When a defect pair of Nb on the Hf site and S on the O site in monoclinic HfO2 (charge -1, spin 1, on the O site with 3 Hf at a mean 2.08 Å, about C1 symmetry, nucleus: O with 2 Hf at 2.02 to 2.05 Å and 1 Nb at 2.16 Å, 2.16 Å from the atom with the most spin) is calculated with PBEsol on HSE06 geometries (remark: the sign means little, as η is near 1), the CQ(¹⁷O) is -1.85 MHz.